Simulation summary

Al3As5BGa (R3m, #160), Zn-for-Ga substitution (ZnGa), 1 of 4 replaced | r²SCAN (remark: doubtful: the moment doesn't fit the electron count, so bands are partly filled on this k-mesh) | net spin magnetic moment per cell: 0.556 Bohr magnetons | largest local magnetic moment (spin contribution): 0.044 Bohr magnetons
BrCl2OTa (C2/m, #12), Se-for-Cl substitution (SeCl) (2-fold site), 1 of 12 replaced | rVV10 | net spin magnetic moment per cell: 1 Bohr magnetons | largest local magnetic moment (spin contribution): 0.632 Bohr magnetons